Simulation summary

We ran r²SCAN on a defect pair of substitutional F on the C site and substitutional Sc on the Si site in 4H-SiC (polytype 4H, defect charge +2, positions: C (4-fold Si coordination, 1.88-1.90 Å) and Si (4-fold C coordination, 1.88-1.89 Å)) (remark: such values missed their lab check) and found that its initial-state Si 2p binding-energy shift from the perfect crystal (one atom 3.4 Å from the defect's centre) is 0.57 eV, its initial-state C 1s binding-energy shift from the perfect crystal (one atom 3.5 Å from the defect's centre) is 1.15 eV, its initial-state C 1s binding-energy shift from the perfect crystal (one atom 3.6 Å from the defect's centre) is 1.22 eV, its initial-state C 1s binding-energy shift from the perfect crystal (one atom 3.7 Å from the defect's centre, the lower in value of 2 sorts there) is 0.97 eV and its initial-state C 1s binding-energy shift from the perfect crystal (one atom 3.7 Å from the defect's centre, the higher in value of 2 sorts there) is 1.18 eV. When a defect pair of substitutional Sn on the Si site and interstitial K in low quartz (SiO₂) (charge state +1) is calculated with r²SCAN (remark: such values missed their lab check), the initial-state Si 2p binding-energy shift from the perfect crystal (one atom 4.2 Å from the defect's centre, the lower in value of 2 sorts there) is 0.72 eV and the initial-state Si 2p binding-energy shift from the perfect crystal (one atom 4.2 Å from the defect's centre, the higher in value of 2 sorts there) is 1.02 eV.